{"compound": "C₁₀H₂CuF₁₂O₄", "space_group": "No. 2", "system": "under 3 GPa", "method": "LDA", "maximum local spin moment [μ_B]": 0.534}